{"compound": "PdSn4", "space_group": "Ccce, #68", "system": "(0 0 1) surface, 13.1 Å film", "method": "r2SCAN meta-GGA", "remark": "doubtful", "mean density of states in a window of roughly ±0.2 eV centred on EF [states/eV per atom]": 0.465}
{"compound": "ScAl5N6", "space_group": "C2/m, #12", "method": "r2SCAN meta-GGA", "formation energy [eV/atom]": -1.57}